## non-crystalline InGaZnO4, Zn atom (neighbours O at 1.94, 2.00 and 2.00 Å; H at 1.61 Å; nearest metal Ga at 2.81 Å; 1.61 Å from the defect) at an O vacancy holding one H (charge -1; as H on metal; the missing O was bonded to 1 In, 1 Ga and 1 Zn; nearest metals In at 1.6 Å, Ga at 1.7 Å, Zn at 2.5 Å, Zn at 2.7 Å and Ga at 3.7 Å)
HSE06 on r2SCAN geometries results
remark: such values missed their lab check; a learned potential made the glass; metals trap two of the electrons, and in HSE06 such forms are almost never as stable as charge +1
quadrupole coupling C_Q of ⁶⁷Zn: 17.9 MHz
field-gradient asymmetry η: 0.72

## non-crystalline In–Ga–Zn oxide with [In]:[Ga]:[Zn] = 1:1:4, Zn atom (bonded to 4 O at 1.97 to 2.04 Å), defect-free, melt-quenched sample 2
r2SCAN with semicore states results
remark: such values missed their lab check; a learned potential made the glass
quadrupole coupling C_Q of ⁶⁷Zn: 13.3 MHz

## non-crystalline In–Ga–Zn oxide with [In]:[Ga]:[Zn] = 1:1:2, Zn atom (bonded to 4 O; 3.71 Å from the defect) at an O vacancy holding one H (charge -1; as H on metal; the missing O was bonded to 1 In, 1 Ga and 2 Zn; nearest metals Zn at 2.0 Å, Ga at 2.0 Å, In at 2.1 Å, Zn at 2.3 Å and Zn at 3.4 Å)
LAK on r2SCAN geometries results
remark: such values missed their lab check; a learned potential made the glass; it may ionize in a larger cell; metals trap two of the electrons, and in HSE06 such forms are almost never as stable as charge +1
quadrupole coupling C_Q of ⁶⁷Zn: 18.4 MHz

## amorphous In-Ga-Zn oxide (In:Ga:Zn = 1:3:6), Zn atom (bonded to 4 O at 1.98 to 2.08 Å), defect-free, quenched sample 3
LAK on r2SCAN geometries results
remark: such values missed their lab check; a learned potential made the glass
quadrupole coupling C_Q of ⁶⁷Zn: -18.5 MHz

## non-crystalline In–Ga–Zn oxide with [In]:[Ga]:[Zn] = 1:2:1, Zn atom (bonded to 4 O at 1.92 to 2.08 Å), defect-free, melt-quenched sample 4
HSE06 on r2SCAN geometries results
remark: such values missed their lab check; a learned potential made the glass
quadrupole coupling C_Q of ⁶⁷Zn: -16.4 MHz

## non-crystalline In-Zn oxide of metal composition In:Zn = 1:1, Zn atom (bonded to 4 O; 3.98 Å from the defect) at an O vacancy (charge 0; the missing O was bonded to 4 In; nearest metals In at 1.7 Å, In at 2.2 Å, In at 2.3 Å, In at 2.6 Å and Zn at 3.1 Å)
DFT (r2SCAN) results
remark: such values missed their lab check; a learned potential made the glass; includes a lasting rearrangement of the glass
quadrupole coupling C_Q of ⁶⁷Zn: 18.7 MHz
field-gradient asymmetry η: 0.66

## amorphous In-Zn oxide (In:Zn = 1:3), Zn atom (bonded to 4 O at 1.92 to 2.03 Å), defect-free, quenched sample 1
LAK on r2SCAN geometries results
remark: such values missed their lab check; a learned potential made the glass
quadrupole coupling C_Q of ⁶⁷Zn: -15.2 MHz